Computed values

yttrium disulfide (YS₂) (P2₁/c)
functional: r²SCANh
calculated band gap Eg: 1.21 eV